ωB97X-D3(BJ) predicts that the transition state of the gas-phase ligand exchange Ti(N(CH3)2)3Cp + Zn(C2H5)2 → Ti(N(CH3)2)2(C2H5)Cp + Zn(N(CH3)2)(C2H5) (singlet path) has a d(Zn–N) of the forming bond of 1.87 Å and a Mayer bond order of the developing zinc–nitrogen bond of 0.77.